Computed values

| Formula | Symmetry | Method | Remark | Heat of formation [eV atom⁻¹] |
|---|---|---|---|---|
| Hg4ZnSeTe4 | I-4 | DFT (PBE) | - | -0.26 |
| Hf₄Sn₂SiGeO₁₆ | P4̄m2, No. 115 | DFT (PBEsol) | - | -2.72 |
| RbMnCrF₆ | Imma, No. 74 | PBE+U | - | -3.07 |
| Zr₂TiPdSi₄ | Pm, No. 6 | DFT (PBE) | - | -0.63 |
| ScBiAl₂O₆ | I4̄2m, No. 121 | DFT-LDA | - | -2.93 |
| PbSiPAs | R3m | r²SCAN+rVV10 | doubtful: it includes the strain energy of another functional's geometry | 0.06 |
| GaAlB₂N₄ | Pm, No. 6 | DFT-LDA | doubtful: it includes the strain energy of another functional's geometry | -0.95 |
| TiTaCu₆ | Pmm2, No. 25 | PET-OMAD-S (machine-learned potential) | - | -0.03 |